Simulation summary

DFT (r2SCAN) run on orthorhombic Ti₃Ga₄ in No. 71 finished: longest distance from Ga to its first shell of neighbours = 3.071 Å
hybrid DFT (HSE06) run on monoclinic Al₂Ga₃N₃As₂ in No. 5, (001) biaxial strain, ε = -3% finished: longest distance from Ga to its first shell of neighbours = 2.045 Å, strain normal to the (001) plane = 2.645 %
DFT (r2SCAN) run on monoclinic AlGaO₃ in No. 15, (001) biaxial strain, ε = -1.6% finished: longest distance from Ga to its first shell of neighbours = 1.869 Å, strain normal to the (001) plane = 1.250 %
r2SCAN+D3(BJ) run on Ga2O3 in Pnma, +0.75% uniaxial strain along [100] finished: longest distance from Ga to its first shell of neighbours = 1.978 Å, mean transverse strain = -0.247 %
DFT (r2SCAN) run on orthorhombic Sc₃Pt₂Ga in No. 71, (010) biaxial strain, ε = -0.5% finished: longest distance from Ga to its first shell of neighbours = 3.535 Å, strain normal to the (010) plane = 0.590 %
DFT (r2SCAN) run on orthorhombic Cr₄Fe₂AlGa in No. 59, (010) biaxial strain, ε = -2% finished: longest distance from Ga to its first shell of neighbours = 2.800 Å, strain normal to the (010) plane = 1.331 %
DFT (r2SCAN) run on trigonal Ga₃B₃As₄Bi₂ in No. 156, ε = +4.5% along [11-20], all other strain components zero (remark: doubtful: the result may have an error that comes from the set-up or the analysis) finished: longest distance from Ga to its first shell of neighbours = 2.468 Å
hybrid DFT (HSE06) run on orthorhombic K₄Li₂AlGaP₄ in No. 23, (001) biaxial strain, ε = +0.75% finished: longest distance from Ga to its first shell of neighbours = 2.442 Å, strain normal to the (001) plane = -0.629 %
hybrid DFT (HSE06) run on ZnGa2S2TeSe in P1, +0.8% uniaxial strain along [001] finished: longest distance from Ga to its first shell of neighbours = 2.602 Å, mean transverse strain = -0.236 %
DFT (r2SCAN) run on orthorhombic Sc₆AlGaO₂ in No. 69, -1% [010] uniaxial strain finished: longest distance from Ga to its first shell of neighbours = 3.293 Å, mean transverse strain = 0.274 %
DFT (r2SCAN) run on orthorhombic YScGaN₃ in No. 44, at 5 GPa finished: longest distance from Ga to its first shell of neighbours = 2.325 Å, change in volume = -2.447 %
DFT (r2SCAN) run on monoclinic Sc₂Ga₄AlInO₁₂ in No. 5, -1% [100] uniaxial strain finished: longest distance from Ga to its first shell of neighbours = 1.892 Å, mean transverse strain = 0.309 %